Computed values

| Compound | Space group | Theory | Real permittivity ε′ at 633 nm | Im(ε) at 633 nm |
|---|---|---|---|---|
| Mg2InAl | P4/mmm | DFT-r2SCAN | -37 | 36 |